β-Si3N4(0001) covered with NH2 (6.0 nm⁻²) and NH (6.0 nm⁻²), band of the scissor of NH2 bonded to Si (2 modes per cell) at the reacting site after the step N-H* + RuCp2 → N-Ru(C5H5)* + CpH, in-plane cell area of 1.5 nm²; r2SCAN+rVV10 (remark: such values missed their lab check in r2SCAN+rVV10; the product may have lower forms); intensity-weighted mean harmonic frequency 1506 cm⁻¹; harmonic band position after H → D exchange 1133 cm⁻¹
OH–Si(111) with one OH on every atop site, band of the O-H stretch of hydrogen-bonded OH bonded to Si (one mode per cell) at the reacting site after the step O-H* + HfCl4 → O-HfCl3* + HCl, in-plane cell area of 1.2 nm²; rev-vdW-DF2 (remark: an idealized termination; the product may have lower forms); ω_harm 3401 cm⁻¹
A-lanthanum sesquioxide, silicon at the lanthanum position (Si_La), charge +1, nearly C3v symmetry, local vibrational mode: the 3rd highest of 3, mainly a stretch of O-Si; r2SCAN (remark: its lab check passed, but had no case like this); harmonic vibrational wavenumber 774 cm⁻¹; harmonic LVM frequency ω with ³⁰Si instead of ²⁸Si as the defect Si atom 765 cm⁻¹
disilicon dinitride oxide (space group Cmc2_1, no. 36), boron at the silicon position (B_Si), charge +1, C1 symmetry, local vibrational mode: the 3rd highest of 3, in a phonon gap; RPBE at r2SCAN's lattice (remark: its lab check passed, but had no case like this); harmonic vibrational wavenumber 814 cm⁻¹